DFT results

Q: What does r2SCAN+U+rVV10 give for Tl3FeCl6 (Cmc21)?
A: The Fe-site V_zz is 1.82 ×10²¹ V/m² and the η_Q(Fe) is 0.91.

Task: estimate the r2SCAN+rVV10 result for Tl3Ce3PaS8 (R-3m).
Answer: Tl-site V_zz -6.17 ×10²¹ V/m² and η_Q(Tl) 0.22

Task: estimate the r2SCAN meta-GGA result for WNi5Zn4 (P4/mmm).
Answer: W-site V_zz 4.06 ×10²¹ V/m² and η_Q(W) 0.00

Task: estimate the r2SCAN+rVV10 result for palladium ditelluride (Cmc21).
Answer: Pd-site V_zz 2.32 ×10²¹ V/m², η_Q(Pd) 0.02, Pd quadrupolar coupling magnitude 36.9 MHz and max. NQR freq. (Pd) 11.1 MHz

Q: What does r2SCAN+rVV10 give for RbPbYCl6 (P-31c)?
A: The Y-site V_zz is 0.21 ×10²¹ V/m², the η_Q(Y) is 0.00, the Cl-site V_zz is -4.25 ×10²¹ V/m², the η_Q(Cl) is 0.60, the Cl quadrupolar coupling magnitude is 8.39 MHz and the max. NQR freq. (Cl) is 4.44 MHz.

Q: What does r2SCAN+rVV10 give for ordered K2Se0.8S0.2 (I4/m)?
A: The Se-site V_zz is 0.28 ×10²¹ V/m², the η_Q(Se) is 0.96, the S-site V_zz is 0.009 ×10²¹ V/m², the η_Q(S) is 0.00, the S quadrupolar coupling magnitude is 0.015 MHz and the max. NQR freq. (S) is 0.008 MHz.

Task: estimate the r2SCAN+rVV10 result for C34H30N2NiO12 (P-1).
Answer: N-site V_zz -6.70 ×10²¹ V/m², η_Q(N) 0.15, N quadrupolar coupling magnitude 3.31 MHz, max. NQR freq. (N) 2.61 MHz, Ni-site V_zz -4.56 ×10²¹ V/m² and η_Q(Ni) 0.13

Task: estimate the r2SCAN meta-GGA result for Ti5AlSb2 (I4/mcm).
Answer: Al-site V_zz 0.54 ×10²¹ V/m², η_Q(Al) 0.00, Al quadrupolar coupling magnitude 1.93 MHz, max. NQR freq. (Al) 0.579 MHz, Sb-site V_zz 12.3 ×10²¹ V/m² and η_Q(Sb) 0.84

Task: estimate the r2SCAN meta-GGA result for Y4PTeS2 (P2/m).
Answer: P-site V_zz -0.30 ×10²¹ V/m², η_Q(P) 0.94, Te-site V_zz 3.89 ×10²¹ V/m² and η_Q(Te) 0.17

Q: What does r2SCAN+U+rVV10 give for Ag2MnSnCl6 (R-3)?
A: The Sn-site V_zz is -1.60 ×10²¹ V/m², the η_Q(Sn) is 0.04, the Cl-site V_zz is 5.84 ×10²¹ V/m², the η_Q(Cl) is 0.88, the Cl quadrupolar coupling magnitude is 11.5 MHz and the max. NQR freq. (Cl) is 6.47 MHz.

Q: What does r2SCAN+rVV10 give for H2BOF3·H2O (P21/c)?
A: The B-site V_zz is 0.28 ×10²¹ V/m², the η_Q(B) is 0.98, the B quadrupolar coupling magnitude is 0.272 MHz and the max. NQR freq. (B) is 0.156 MHz.

Task: estimate the r2SCAN+rVV10 result for Rb2InP2S7 (C2/m).
Answer: Rb-site V_zz 1.01 ×10²¹ V/m², η_Q(Rb) 0.45, Rb quadrupolar coupling magnitude 3.25 MHz, max. NQR freq. (Rb) 1.68 MHz, In-site V_zz -8.19 ×10²¹ V/m² and η_Q(In) 0.21

Q: What does r2SCAN meta-GGA give for PuGa (Immm)?
A: The Ga-site V_zz is -4.82 ×10²¹ V/m², the η_Q(Ga) is 0.44, the Ga quadrupolar coupling magnitude is 19.9 MHz and the max. NQR freq. (Ga) is 10.3 MHz.

Q: What does r2SCAN meta-GGA give for ScMgPdPt (P4mm)?
A: The Sc-site V_zz is 0.85 ×10²¹ V/m², the η_Q(Sc) is 0.00, the Sc quadrupolar coupling magnitude is 4.51 MHz, the max. NQR freq. (Sc) is 0.966 MHz, the Mg-site V_zz is 0.21 ×10²¹ V/m² and the η_Q(Mg) is 0.00.

Q: What does r2SCAN+U give for Tl2SrMnF6 (Pmmn)?
A: The Tl-site V_zz is -3.70 ×10²¹ V/m², the η_Q(Tl) is 0.57, the Sr-site V_zz is -5.88 ×10²¹ V/m², the η_Q(Sr) is 0.66, the Sr quadrupolar coupling magnitude is 43.4 MHz and the max. NQR freq. (Sr) is 6.96 MHz.

Q: What does r2SCAN+U give for GdFeGeO5 (Pbam)?
A: The Gd-site V_zz is 12.5 ×10²¹ V/m², the η_Q(Gd) is 0.81, the Gd quadrupolar coupling magnitude is 383 MHz, the max. NQR freq. (Gd) is 211 MHz, the Fe-site V_zz is 2.72 ×10²¹ V/m² and the η_Q(Fe) is 0.12.

Task: estimate the r2SCAN meta-GGA result for CaLaRh4Sn2 (P-6m2).
Answer: Ca-site V_zz -2.84 ×10²¹ V/m², η_Q(Ca) 0.00, Ca quadrupolar coupling magnitude 2.80 MHz, max. NQR freq. (Ca) 0.601 MHz, La-site V_zz -12.3 ×10²¹ V/m² and η_Q(La) 0.00

Q: What does r2SCAN meta-GGA give for Li2CdSiO4 (Pmn21)?
A: The Si-site V_zz is -0.34 ×10²¹ V/m² and the η_Q(Si) is 0.91.

Q: What does r2SCAN meta-GGA give for AgTi3S6 (P-31c)?
A: The Ag-site V_zz is -1.70 ×10²¹ V/m², the η_Q(Ag) is 0.00, the S-site V_zz is 2.61 ×10²¹ V/m², the η_Q(S) is 0.28, the S quadrupolar coupling magnitude is 4.37 MHz and the max. NQR freq. (S) is 2.22 MHz.

Task: estimate the r2SCAN+rVV10 result for C16H19NO3S (P21).
Answer: N-site V_zz -11.4 ×10²¹ V/m², η_Q(N) 0.08, N quadrupolar coupling magnitude 5.64 MHz, max. NQR freq. (N) 4.34 MHz, S-site V_zz 3.61 ×10²¹ V/m² and η_Q(S) 0.11

Task: estimate the r2SCAN meta-GGA result for Ba2Au5Si2 (P4/mmm).
Answer: Si-site V_zz 0.38 ×10²¹ V/m² and η_Q(Si) 0.00

Task: estimate the r2SCAN meta-GGA result for ZrRhPtIn (I-4m2).
Answer: In-site V_zz 3.10 ×10²¹ V/m², η_Q(In) 0.00, In quadrupolar coupling magnitude 58.0 MHz and max. NQR freq. (In) 9.66 MHz

Q: What does r2SCAN meta-GGA give for TaRuRhGe (I-4m2)?
A: The Ta-site V_zz is -13.7 ×10²¹ V/m², the η_Q(Ta) is 0.00, the Ta quadrupolar coupling magnitude is 1051 MHz, the max. NQR freq. (Ta) is 225 MHz, the Ru-site V_zz is -1.81 ×10²¹ V/m² and the η_Q(Ru) is 0.00.

Task: estimate the r2SCAN meta-GGA result for PtCu3 (Pm-3m).
Answer: Pt-site V_zz 0.00 ×10²¹ V/m², Cu-site V_zz 3.15 ×10²¹ V/m², η_Q(Cu) 0.00, Cu quadrupolar coupling magnitude 16.8 MHz and max. NQR freq. (Cu) 8.38 MHz